At the DFT-PBE level, Bi substituting for Te (site 3 of 3) in Te5Se (space group P2) (1 in 20) shows a lattice constant a of 5.785 angstrom, a unit-cell parameter b of 4.537 angstrom, a lattice parameter c of 7.670 angstrom, a mean dopant-site bond length (CN = 2) of 3.006 angstrom and a change in average atomic volume of 0.063 %.